First-principles data

formula & method & G-modulus [GPa] & E-modulus [GPa] \\
\hline
Th3P4-type Th₃As₄ & r2SCAN+rVV10 & 58 & 146 \\